Calculated properties

AlMgBa4 in P4/mmm, with the lattice vectors of Ba4MgIn by PBEsol => calculated band gap 0.00 eV
KScO2 in P63/mmc by DD-RSH-CAM => calculated band gap 7.19 eV
Cu2InScSe3S in P1 by LDA => calculated band gap 0.84 eV
Mn3Al2Nb in P4/mmm by HSE06 => calculated band gap 0.00 eV